Computed values

Compound	Case	Method	Remark	Length of the shortest phosphorus–indium bond [Å]	Largest bonded P–In distance [Å]	d(P–Ti_ads) [Å]
pristine InP (110) facet	surface P atom (bonded to 3 In, and to Ti of the adsorbate; 0.2 Å below the adsorbate-free surface's top heavy atom) beside the adsorbed product of the step Ti(NMe2)4 → Ti(NMe2)3* + NMe2*, coverage 0.68 per nm²	r2SCAN+rVV10	the product may have lower forms	2.52	2.67	2.49